At the r²SCAN level, interstitial O in amorphous Al2SiO5 (mean over sites, Fermi level at the valence band's top, against O2 molecules) (remark: the same calculation in HSE06 failed its lab check; a learned potential made the glass) shows a formation energy (charge +1) of 0.79 eV, a formation energy (charge 0) of 0.95 eV, a formation energy (charge -1) of 2.34 eV and a formation energy (charge -2) of 3.55 eV.